| Formula | System | Method | Remark | Segregation energy ΔE_seg from a bulk Ir substitutional site (negative if bound) [eV] |
|---|---|---|---|---|
| Mn solute at the Σ7(321)[-111] STGB of fcc Ir | substituting for Ir 2.5 Å from the boundary plane, one solute atom per 0.83 nm² | r2SCAN | this method missed its lab check | 0.04 |